First-principles data

otherwise adsorbate-free Si₀.₅Ge₀.₅(001) 2×1 surface, epitaxially strained to Si (−2.0%), reaction In(CH3)2* → InCH3* + CH3* (decomposition of an adsorbed fragment; the group's CH3 moves to a surface Si atom that is three or more bonds from its site, and its In atom bonds to a surface Si atom that is two bonds from its site) at the two atoms of one dimer (Si-In(CH3)2 and Si-CH3), 2.36 nm² simulation cell by r²SCAN+rVV10 (remark: not checked against measurements; a state with two lone dangling bonds may have a lower, spin-polarized form; one random arrangement of the alloy; the initial surface has a lower form) → reaction energy, E(products) − E(reactants) -1.64 eV
glassy Ta₃N₅, reaction Ta-N + NH3 → Ta-NH2 + H-N of one molecule with one Ta-N bond, breaking one 1.97 Å bond, chosen for its low saddle-point energy, between an attacked Ta with 5 N ligands and a leaving N linking 3 Ta at 100° and 135° to the bond by r²SCAN+rVV10 (remark: a learned potential made the glass; other bonds change too) → ZPE correction to the energy of the reactant complex (relative to the isolated molecule and pristine glass) 0.14 eV
beta-Ga₂O₃ [#12], sulfur on the oxygen site paired with a missing oxygen atom (SO–VO), charge +1, spin 1/2, on the O site with 3 Ga at a mean 1.91 Å and the O site with 3 Ga at a mean 1.91 Å, about C1 symmetry, nucleus: Ga with 5 O at 1.90 to 2.05 Å, 3.43 Å from the atom with the most spin by DD-PBE0 on HSE06 geometries (remark: this charge is never the stable one; the isotropic part lacks core polarization) → isotropic hf interaction constant a of ⁶⁹Ga 203 MHz, anisotropic part (A∥ − a_iso)/2 of the ⁶⁹Ga hyperfine interaction 13.2 MHz
amorphous In-Ga-O with In:Ga = 1:5, Ga atom (bonded to 4 O at 1.82 to 1.84 Å), pristine structure from quench run 6 by LAK on r²SCAN geometries (remark: such values missed their lab check; a learned potential made the glass) → ⁷¹Ga quadrupole coupling C_Q (eQV_zz/h) -10.5 MHz
HCHO on CH₂CHCH₂-precovered Rh(111) (3.0 CH₂CHCH₂/nm²), periodic surface cell of 1.01 square nanometres by r²SCAN+rVV10//rev-vdW-DF2 (remark: the same calculation in rev-vdW-DF2 missed its lab check on clean surfaces; the slab's lower magnetic state isn't used) → E_ads (negative if bound) -1.40 eV, ΔΔE_ads vs. clean surface (positive = weaker binding) 0.00 eV
adsorbed N atom on RuAl(110) with mixed Al–Ru termination, weakest-bound of 4 N_ads per cell (5.3 nm⁻²), lowest-energy site, the rest coadsorbed by rev-vdW-DF2 → wavenumber ν̃ of the lowest of three localised nitrogen vibrations in a static lattice 404 cm-1, wavenumber ν̃ of the second highest of three localised nitrogen vibrations in a static lattice 484 cm-1, N vibrational frequency (highest of three modes, frozen lattice) 593 cm-1
the gas-phase ligand exchange Al(C2H5)2(CH3) + Al(CH3)3 → Al(C2H5)(CH3)2 + Al(C2H5)(CH3)2 by ωB97X-D3(BJ) → interatomic distance R(Al-C) of the newly created bond in the product 1.96 Å, Hirshfeld charge on Al in the product 0.58 e
Cl-substituted m-WO₃(001), initially bare, with 2.8 O per nm² removed and 2 Cl added for each, in-plane supercell area: 1.08 nm2 by rev-vdW-DF2//r²SCAN+rVV10 → vacuum level shift relative to the unmodified surface, referenced to the electrostatic potential deep in the slab 0.31 eV
S replacing a dangling-bond N atom whose three back-bonds go to Ga, near the Si₃N₄/GaN interface on the polar faces of GaN, 1.0 Å into the GaN from its (0001̄) nitrogen-face interface with Si₃N₄ (interface 2) by HISS (remark: one site in one model; a metastable level in HSE06; the carrier is trapped on other atoms nearby; the same calculation in HSE06 missed its lab check) → energy of the +1/0 transition level relative to the valence-band edge of GaN 1.25 eV
Si₂N₂O, PKA on the Si sublattice, sinoite structure, c < b < a, PKA bonded to 3 N and 1 O, 200-atom cell, 0 K, recoil along [0.15 0.22 -1], 48° from the nearest bond direction, impact parameter 0.8 Å to the N atom 3.1 Å ahead by r²SCAN molecular dynamics → maximum kinetic energy of any atom other than the PKA at a recoil energy of 11.9 eV 2.0 eV, maximum kinetic energy of any atom other than the PKA at a recoil energy of 14.3 eV 2.2 eV, maximum kinetic energy of any atom other than the PKA at a recoil energy of 17.2 eV 2.4 eV, maximum kinetic energy of any atom other than the PKA at a recoil energy of 20.6 eV 2.8 eV, maximum kinetic energy of any atom other than the PKA at a recoil energy of 24.8 eV 3.0 eV, maximum kinetic energy of any atom other than the PKA at a recoil energy of 29.7 eV 3.3 eV
bare (11̄02) surface of α-Al₂O₃, C atom (bonded to 2 H, O and C) of intact adsorbed EtOH, surface coverage 0.82 nm⁻² by r²SCAN+rVV10 → C-H bond distance 1.09 Å, C-O bond distance 1.44 Å, C-C bond distance 1.51 Å, height relative to the topmost heavy atom of the surface before adsorption 2.5 Å
InGaZnO₄ [#10], lithium on the zinc site paired with nitrogen on the oxygen site (LiZn–NO), with an ordered cation distribution, O site with local environment 2 Ga + 2 Zn, mean neighbour distance 2.03 Å, net spin moment 2 μB when the charge is +2 and 1 μB when it is +1, in a metastable geometry when it is +1 by r²SCAN + one-dimensional multiphonon theory with HSE06 coupling (remark: one charge is never the lowest (negative U); from an extrapolated curve; near or past the s-wave limit, so it only shows fast capture; depends on where the coupling is taken; such values missed their lab check badly, and real capture can be far faster) → direct MPE electron capture cross section at room temperature (initial charge +2) 1.1e-12 cm²
monoclinic (P21/c) ZrO2 with Ba on 3.12% of the cation sites and Mo on 3.12% of the cation sites, stress-free, one quasi-random Zr30BaMoO64 cell by r²SCAN (remark: not checked against measurements) → average high-frequency dielectric constant ε∞ 4.99
bare GaAs(110), Cl atom (in Cl2HSi; bonded to Si; one of 2 alike) of reacted SiHCl3 (split into Cl2HSi (on As) and Cl (on Ga)), coverage 0.74 per nm² by r²SCAN ΔSCF on r²SCAN+rVV10 geometries (remark: not checked against measurements; other products may be lower) → ΔBE(Cl 2p3/2) vs. Cl bonded to Si in SiHCl₃(g) -1.70 eV, Cl 2p3/2 CLS in the initial-state approximation, relative to Cl bonded to Si in isolated SiHCl₃ molecules 0.03 eV, final-state effect on the Cl 2p3/2 core-electron binding energy shift from Cl bonded to Si in gaseous SiHCl₃ -1.73 eV
Ag [#225], isolated 0.71 nm thick (111) slab, 3 atomic planes, ordered array of 6.9 F adatoms per nm² on the upper surface by RPBE on rescaled r²SCAN geometries → DOS at EF per conductor atom 0.275 states/(eV atom)
α-cristobalite SiO2(101) with 4.9 single silanols per nm², surface O atom (bonded to Si, and to Si of the adsorbate; 0.3 Å below the adsorbate-free surface's top heavy atom) beside the adsorbed product of the step O-SiH3* + N2H4 → O-SiH2(NHNH2)* + H2 (earlier: SiH3(NiPr2) binds at O-H and loses NiPr2 as HNiPr2), coverage 0.61 per nm² by r²SCAN ΔSCF on r²SCAN+rVV10 geometries (remark: its lab check passed, but had no case like this; the product may have lower forms) → EB(O 1s) (adsorbate-free surface E_vac = 0, calibrated to one experimental line) 537.83 eV, oxygen 1s core-electron binding energy shift (ΔCEBE) from the same level in the substrate -0.14 eV, initial-state contribution to the O 1s core-level shift relative to the substrate peak -0.11 eV, O 1s core-level shift from the substrate line (final-state part only) -0.03 eV